First-principles data

Crystal	Symmetry	Functional	Specific isochoric heat capacity cv at T = 298 K [J g⁻¹ K⁻¹]
β-TeI	C2/m	r2SCAN+rVV10	0.193
SrTiSi2O7	Cmcm	r²SCAN	0.610
K2CdC2O6	R-3m, rhombohedral	r²SCAN	0.606
Ba3V2S7	P63	r2SCAN+rVV10	0.370
GaInCu2Te2Se2	C2, monoclinic	r2SCAN+rVV10	0.264
zinc nitride fluoride	Pna21, orthorhombic	r²SCAN	0.496
AuLaO3	P21/m, monoclinic	r²SCAN	0.262
caesium hexafluorosilicate	Fm-3m, cubic	r²SCAN	0.442
CaGeF6	R-3, rhombohedral	r²SCAN	0.711
Ba(OH)2·H2O	Pmc21	r2SCAN+rVV10	0.603
CuBe2GaTe4	I-42m	r2SCAN+rVV10	0.271
kesterite CZGS	I-4, tetragonal	r²SCAN	0.457
Mg2NiO4	Imma	r2SCAN+U	0.711
SrCuSeF	P4/nmm	r²SCAN	0.379
GaCd2AgSe2S2	Cm, monoclinic	r2SCAN+rVV10	0.301
Bi2Ni4Ti3Sb2	I-42m, tetragonal	r²SCAN	0.245
ordered ZnSe0.25S0.75	R3m, rhombohedral	r²SCAN	0.418
Sn3Sr2O8	P63mc, hexagonal	r²SCAN	0.388
HoPtSb	F-43m	r²SCAN	0.151
olivine-type Mg2SiS4	Pnma	r²SCAN	0.730
SrRh2P4O14	P-1, triclinic	r²SCAN	0.520
Mn3K2S4	P2/c, monoclinic	r²SCAN	0.561
C12H24CaCl2N6O7	C2, monoclinic	r2SCAN+rVV10	1.11
Cu2ZnSiTeS3	Cm	r²SCAN	0.404